First-principles data

Crystal  Space group  Case  Functional  Remark  Result
YLuGe2O7  C2  H substituting for O (site 3 of 4), 1 in 21  DFT (PBEsol)  -  net spin magnetisation per cell 0.999 Bohr magnetons; maximum local spin moment 0.086 Bohr magnetons
Al2TaNbO8  C2  neutral Ta-on-Al antisite (site 2 of 2), 24-atom cell  AM05  doubtful: the moment doesn't fit the electron count, so bands are partly filled on this k-mesh  net spin magnetisation per cell 1.698 Bohr magnetons; maximum local spin moment 0.532 Bohr magnetons
V<sub>2</sub>Si<sub>2</sub>O<sub>7</sub>  Fd-3m  substitutional S on the O site (next to 4 V), 1 out of 28  DFT (r2SCAN)  -  net spin magnetisation per cell 16 Bohr magnetons; maximum local spin moment 1.700 Bohr magnetons
MoSc<sub>2</sub>O<sub>6</sub>  P4<sub>2</sub>/mnm  neutral Sc on the Mo site, 36-atom supercell  DFT (PBEsol)  doubtful: the moment doesn't fit the electron count, so bands are partly filled on this k-mesh  net spin magnetisation per cell 2.184 Bohr magnetons; maximum local spin moment 0.287 Bohr magnetons
TaNbV2O10  P1  neutral O vacancy (site 8 of 10), 28-atom cell  DFT (PBEsol)  doubtful: it relaxed to a cell whose proportions differ from the given one's by over 8%  net spin magnetisation per cell 2 Bohr magnetons; maximum local spin moment 0.692 Bohr magnetons
V<sub>3</sub>LiO<sub>8</sub>  P2<sub>1</sub>/m  neutral O vacancy (site 7 of 8), 48-atom supercell  r2SCAN+D3(BJ)-ATM  -  net spin magnetisation per cell 2 Bohr magnetons; maximum local spin moment 0.865 Bohr magnetons
ZrCa<sub>6</sub>Se<sub>8</sub>  Fm-3m  neutral Ca interstitial, 30-atom supercell  DFT (PBEsol)  doubtful: the moment doesn't fit the electron count, so bands are partly filled on this k-mesh  net spin magnetisation per cell 0.577 Bohr magnetons; maximum local spin moment 0.269 Bohr magnetons
V4GaSiN2  P-6m2  Mn substituting for V (site 1 of 2), 1 in 16  DFT (r2SCAN)  doubtful: two programs disagree under PBEsol  net spin magnetisation per cell 1.397 Bohr magnetons; maximum local spin moment 3.283 Bohr magnetons
Al<sub>3</sub>InP<sub>2</sub>As<sub>2</sub>  P-4m2  substitutional Si on the Al site (next to 2 As and 2 P), 1 out of 12  DFT (r2SCAN)  doubtful  net spin magnetisation per cell 0.468 Bohr magnetons; maximum local spin moment 0.074 Bohr magnetons
CsBeCl3  C2/m  Se substituting for Cl (3-fold site), 1 in 18  DFT (PBEsol)  -  net spin magnetisation per cell 1.003 Bohr magnetons; maximum local spin moment 0.499 Bohr magnetons
alpha-cristobalite GeO<sub>2</sub>  P4<sub>1</sub>2<sub>1</sub>2  substitutional Sc on the Ge site, 1 out of 8  PBEsol+SOC  -  net spin magnetisation per cell 1 Bohr magnetons; maximum local spin moment 0.372 Bohr magnetons; maximum on-site orbital magnetic moment (absolute value) 0.003 Bohr magnetons
MnFrSb  P4/nmm  neutral Sb vacancy, 24-atom supercell  DFT (PBEsol)  doubtful  net spin magnetisation per cell 0.009 Bohr magnetons; maximum local spin moment 4.000 Bohr magnetons